First-principles data

Calculations on interstitial S in MoN (Pnma) (most stable site, S takes a site of N and pushes that atom out, S next to 6 Mo and 7 N, host N displaced off the lattice sites) with r²SCAN yield a S LVM energy (lowest of 3 modes, fixed host) of 50 meV, an intermediate ħω of the three localized S modes in a rigid host lattice of 54 meV and a highest vibrational mode energy ħω of S (host atoms fixed) of 56 meV.
Calculations on S bound to the Al vacancy in Al3 Ru2 (No. 139) (the lowest of the inequivalent Al sites, S next to 4 Ru and 5 Al) with r²SCAN yield a S LVM energy (lowest of 3 modes, fixed host) of 39 meV, an intermediate ħω of the three localized S modes in a rigid host lattice of 40 meV and a highest vibrational mode energy ħω of S (host atoms fixed) of 40 meV.